Task: estimate the DFT (PBEsol) result for Na$_{2}$ZrSeO$_{6}$ (R$\bar{3}$).
Answer: ΔH$_{f}$ -1.91 eV per atom

Q: What does DFT (r2SCAN) give for Cd2SnS3 (P-3m1)?
A: The calculated E$_{g}$^dir is 1.221 eV.

Task: estimate the hybrid DFT (HSE06) result for Cd$_{2}$ZnSSe$_{2}$ (Cmc2$_{1}$) (under uniaxial strain of -2.4% in the [100] direction).
Answer: cell parameter a 12.30 Å, lattice parameter b 7.301 Å, cell parameter along the c axis 6.801 Å, ρ 5.223 g cm⁻³, average nearest-neighbor distance 2.456 Å and shortest bond length from Se to its first coordination sphere 2.464 Å

Q: What does DFT (PBEsol) give for Mn$_{2}$IrIn (F$\bar{4}$3m)?
A: The D(E) averaged from about 0.2 eV below to about 0.2 eV above E$_{F}$ is 0.697 states/eV per atom, the mean magnitude of the group velocity on the Fermi surface is 3.526 10⁵ m/s, the spin polarization P close to the Fermi level is -7.08 % and the largest on-site spin moment is 3.478 μB.

Task: estimate the HISS result for Mn$_{4}$Pt$_{2}$CuAg (C222) (+2% biaxial strain parallel to (001)).
Answer: calculated bandgap 0.00 eV

Q: What does DFT (r2SCAN) give for Nb2MoAl12 (Cm) (+1% uniaxial strain along [010], other dimensions held)?
A: The calculated bandgap is 0.00 eV.

Task: estimate the PET-OMAD-S (machine-learned potential) result for Mg3Zn3S5Se (P1) (+1.2% uniaxial strain along [100]).
Answer: strain energy 0.562 meV atom⁻¹ and uniaxial stress (+ tensile, − compressive) 0.723 GPa

Task: estimate the optB88-vdW result for SrFeAl$_{2}$ (P2$_{1}$/m).
Answer: D(E) averaged from about 0.4 eV below to about 0.4 eV above E$_{F}$ 1.046 states/eV per atom and largest on-site spin moment 1.633 μB

Q: What does PBEsol+D3 give for C$_{20}$H$_{10}$N$_{2}$ (P$\bar{1}$) (at a pressure of 4.5 GPa)?
A: The average electron effective mass is 2.17 m_e.

Task: estimate the HSE12s result for C$_{10}$H$_{7}$N$_{3}$ (P$\bar{1}$).
Answer: calculated bandgap 3.07 eV

Task: estimate the DFT (LDA) result for Zr$_{2}$PdCu (P4/mmm) (under uniaxial strain of +2% in the [110] direction).
Answer: D(E) averaged from about 0.2 eV below to about 0.2 eV above E$_{F}$ 1.091 states/eV per atom and mean magnitude of the group velocity on the Fermi surface 3.375 10⁵ m/s

Task: estimate the DFT (PBEsol) result for Mn$_{3}$Ge (Pm$\bar{3}$n) (in the unit cell of Mo$_{3}$Ge).
Answer: average nearest-neighbor distance 2.525 Å and average distance from the Mn site to its 14 nearest neighbors 2.851 Å